Simulation summary

r2SCAN+rVV10 predicts that the reaction N-H* + Ru(EtCp)(NC4H4) → N-Ru(NC4H4)* + EtCpH (Ru(EtCp)(NC4H4) = (ethylcyclopentadienyl)(pyrrolyl)ruthenium) on a-Si3N4 with 4.3 NH2/nm² and 4.3 NH/nm² (in-plane cell area 1.16 nm²) (remark: a structure isn't fully relaxed; its edge-sharing tetrahedra may be unusually reactive; one patch of a glass that a learned potential made; the slab has a lower form) has a length of the new Ru-N bond in the product of 1.99 Å.